With r²SCAN on HSE06 geometries, we obtain for a Rh_Hf center in monoclinic hafnia [No. 14] (charge +2, spin 3/2, about C1 symmetry, nucleus: O with 3 Hf at 2.05 to 2.12 Å, 5.18 Å from the atom with the most spin) (remark: a lower, rearranged state exists; in a test radical the isotropic part was over 25% off the all-electron value) a ¹⁷O isotropic hyperfine coupling constant of -5.40 MHz and an anisotropic ¹⁷O hyperfine coupling constant b (A∥ = a + 2b) of -5.55 MHz.
Calculations on Ir on Zr's site in monoclinic ZrO2 [P21/c] (charge 0, spin 1/2, about C1 symmetry, nucleus: O with 1 Ir at 2.12 Å and 3 Zr at 2.18 to 2.41 Å, 2.12 Å from the atom with the most spin) with DD-PBE0 on HSE06 geometries yield a ¹⁷O isotropic hyperfine coupling constant of -4.13 MHz, an anisotropic ¹⁷O hyperfine coupling constant b (A∥ = a + 2b) of -4.21 MHz, an e²qQ/h for ¹⁷O of -4.25 MHz and a Voronoi spin population of the atom of 0.022 electrons.
Calculations on a Rh_Al center in alpha-aluminum oxide (charge -1, spin 1/2, about C1 symmetry, nucleus: O with 3 Al at 1.78 to 1.93 Å and 1 Rh at 2.21 Å, 2.21 Å from the atom with the most spin) with DD-PBE0 on HSE06 geometries yield a ¹⁷O isotropic hyperfine coupling constant of -80.2 MHz, an anisotropic ¹⁷O hyperfine coupling constant b (A∥ = a + 2b) of -15.8 MHz, an e²qQ/h for ¹⁷O of 2.42 MHz and a Voronoi spin population of the atom of 0.092 electrons.
With r²SCAN on HSE06 geometries, we obtain for the (Li_i–B_Si) defect complex in alpha-quartz silicon dioxide (charge +1, spin 1/2, about C1 symmetry, nucleus: O with 2 Si at 1.60 to 1.62 Å, 2.61 Å from the atom with the most spin) (remark: in a test radical the isotropic part was over 25% off the all-electron value) a ¹⁷O isotropic hyperfine coupling constant of -5.00 MHz and an anisotropic ¹⁷O hyperfine coupling constant b (A∥ = a + 2b) of -5.32 MHz.